DFT-r2SCAN predicts that the Er_Si defect in β-SiC (in the q = -1 charge state) has a diagonal element of the isotropic on-site force-constant matrix of Er of 23.7 eV/Å².

DFT-PBEsol predicts that Er substituting for In in zinc blende InP (neutral charge state) has a diagonal element of the isotropic on-site force-constant matrix of Er of 10.1 eV/Å².